DFT results

PET-OMAD-S (machine-learned potential) predicts that zirconium telluride (ZrTe) in P4/nmm, no. 129 (remark: doubtful: it relaxed to a cell whose proportions differ from the given one's by over 8%) has a bulk modulus B of 36 GPa. PBEsol gives cubic perovskite NbBaO3 in Pm-3m, no. 221 (external pressure of 10 GPa) a bulk modulus B of 232 GPa. PBEsol predicts that In5AsSb4 in R3m, no. 160 has a bulk modulus B of 45 GPa. LAK predicts that SnPb3 in Pm-3m has a bulk modulus B of 33 GPa. PET-OMat-S+D3(BJ) (machine-learned potential) gives strontium magnesium arsenide (SrMg5As4) in P-3m1, no. 164 a bulk modulus B of 55 GPa. MACE-MPA-0 (machine-learned potential) gives Ba3SiSe3SO in Cm, no. 8 a bulk modulus B of 32 GPa. SevenNet-0 (machine-learned potential) gives Pd2AgAu in P2/m a bulk modulus B of 130 GPa. PBEsol predicts that barium platinum arsenide (BaPt2As) in I-42d, no. 122 has a bulk modulus B of 75 GPa.